{"compound": "baddeleyite (ZrO2)", "system": "O vacancy, O site, CN = 4, q = +2, N_def = 1e20 cm^-3, no phonon-carrier scattering", "method": "HSE06 (partly with r2SCAN force constants) + T-matrix and Boltzmann transport", "remark": "the same calculation in r2SCAN missed its lab check on dopants that give free carriers; the defect's scattering is probably a little low; the host's anharmonic force constants fit less well than usual; a lower structure may have been missed; this charge state may not be the stable one", "avg. phonon-defect relaxation rate 1/τ_def (f = 1.5 THz) [ns⁻¹]": 2.6, "avg. phonon-defect relaxation rate 1/τ_def (f = 2 THz) [ns⁻¹]": 8.6, "avg. phonon-defect relaxation rate 1/τ_def (f = 3 THz) [ns⁻¹]": 100}
{"compound": "4H-SiC", "space_group": "#186", "system": "Rh_C, 4H, C(k) site, q = -1, off-center Rh, no phonon-carrier scattering, n_def = 1×10²⁰ cm⁻³", "method": "PBEsol (partly with r2SCAN force constants) + T-matrix and Boltzmann transport", "remark": "the same calculation in r2SCAN missed its lab check on dopants that give free carriers; the defect's scattering is probably a little low; from a small supercell, whose images affect the defect strongly", "avg. phonon-defect relaxation rate 1/τ_def (f = 2 THz) [ns⁻¹]": 1.7, "avg. phonon-defect relaxation rate 1/τ_def (f = 3 THz) [ns⁻¹]": 21, "avg. phonon-defect relaxation rate 1/τ_def (f = 4 THz) [ns⁻¹]": 420, "avg. phonon-defect relaxation rate 1/τ_def (f = 6 THz) [ns⁻¹]": 120, "avg. phonon-defect relaxation rate 1/τ_def (f = 8 THz) [ns⁻¹]": 120, "avg. phonon-defect relaxation rate 1/τ_def (f = 12 THz) [ns⁻¹]": 140}
{"compound": "zinc indium gallium oxide (ZnInGaO4)", "space_group": "#160", "system": "Y_Zn, modeled as ordered, q = +1 defects at 1E20/cm³, no phonon scattering by electrons or holes", "method": "PBEsol (partly with r2SCAN force constants) + T-matrix and Boltzmann transport", "remark": "the same calculation in r2SCAN missed its lab check on dopants that give free carriers; the defect's scattering is probably a little low; the real, disordered material conducts heat much less well", "avg. phonon-defect relaxation rate 1/τ_def (f = 0.5 THz) [ns⁻¹]": 0.055, "avg. phonon-defect relaxation rate 1/τ_def (f = 1 THz) [ns⁻¹]": 0.99, "avg. phonon-defect relaxation rate 1/τ_def (f = 1.5 THz) [ns⁻¹]": 8.9, "avg. phonon-defect relaxation rate 1/τ_def (f = 2 THz) [ns⁻¹]": 18}